DFT results

We ran PBEsol on Ca₂HFCl₂ (P-4m2) and found that its elastic Debye temperature θ_D is 414.2 K.
We ran PET-MAD-S 1.6 (machine-learned potential) on TiPtAuLi (I-4m2) and found that its bulk modulus is 126 GPa.
We ran r²SCAN+D3(BJ) on ordered In₀.₇₅Ga₀.₂₅Se₀.₇₅S₀.₂₅ (R3m) (at 1 GPa) and found that its unit-cell parameter a is 3.889 Å, its lattice constant c is 48.70 Å, its ρ is 5.334 g/cm^3, its average nearest-neighbor distance is 2.558 Å, its shortest Ga–neighbor distance in the first coordination shell is 2.497 Å and its longest Ga–X distance (X = first-shell neighbor) is 2.600 Å.
We ran r²SCAN+SOC on SrCo₂In₂ (I4/mmm) (on the lattice of SrIr2In2) and found that its net spin moment is 0.6 μB/atom.
We ran PBEsol on In₇As₆Sb (R3m) and found that its lowest zone-center optical phonon frequency (negative if imaginary) is 22.39 1/cm, its isotropic average of the lattice thermal conductivity tensor at 300 K is 9.947 W/(m·K), its lattice thermal conductivity κ_⊥ (normal to c) at 300 K is 10.72 W/(m·K), its phonon thermal conductivity along the c-axis at 300 K is 8.408 W/(m·K) and its orientation-averaged phonon thermal conductivity at 300 K for isotopically pure material is 9.971 W/(m·K).
We ran r²SCAN+rVV10 on BaAu₂GaGe (F222) and found that its near-Fermi-level density of states (DOS, window half-width ≈ 0.4 eV) is 0.437 states/eV per atom.
When CaPb₂WO₆ (C2/m) is calculated with PBEsol, the ⟨ε_∞⟩ is 6.459 and the directionally averaged long-wavelength refractive index is 2.542.
We ran HSE06 on AgCd2AlTe4 (I-42m) (-1.5% biaxial strain in the (001) plane) (remark: without LO-TO splitting) and found that its ω_max(Γ) is 304 1/cm.
When B4 magnesium selenide (+1% biaxial strain in the (0001) plane) is calculated with HSE06, the computed band gap E_g is 3.5 eV. Experiment gives unstrained MgSe (zinc blende, F-43m) a band gap of 4.05 eV (300 K).
We ran PBEsol on LaPdPb₂Si (I4mm) and found that its formation energy is -0.5 eV per atom.
When CdAlSiN₃ (P2₁) is calculated with r²SCAN+rVV10, the hole eff. mass (directional harmonic avg.) is 1.116 m_e.
When ZrMo₃C₄ (I4/mmm) is calculated with PBEsol, the lowest zone-center optical phonon frequency (negative if imaginary) is 94.90 1/cm.
We ran PBEsol+U on Gd₂BiO₂ (I4/mmm) (+0.5% uniaxial strain along [001]) and found that its net spin moment is 2.8 μB/atom.
When Zr₆C₅ (C2/m) is calculated with r2SCAN, the near-Fermi-level density of states (DOS, window half-width ≈ 0.4 eV) is 0.250 states/eV per atom.
We ran rMS-RPBEl on ordered Cs₀.₅Na₀.₅S (Imm2) and found that its formation energy is -0.8 eV per atom.
We ran PBEsol on Ti₆Si₂P (P-62m) (on the lattice of Ti6Ga2P) and found that its near-Fermi-level density of states (DOS, window half-width ≈ 0.2 eV) is 0.529 states/eV per atom.